DFT results

As measured, PbSe (Fm-3m) has a = 6.12 Å (cF8) and a density of 8.285 g/cm³ (halite type, X-ray density). According to GGA-PBEsol, rock-salt PbSe has a lattice constant a of 6.107 Å, a density of 8.346 g/cm³, a mean distance to the nearest neighbour of 3.053 Å and a mean distance from Se to its 6 nearest neighbours of 3.053 Å.